1. NaBa4B3N6 in Im-3m: DFT-PBE formation energy -0.98 eV/atom
2. NaMn2F6 in P1: r2SCAN+U formation energy -2.89 eV/atom